First-principles data

* Ba2 O6 Sn1 Ti1 (P4/mmm, No. 123), -2% biaxial strain parallel to (001): rigid-ion Morse (force field) atomic volume 13.1 Å^3/atom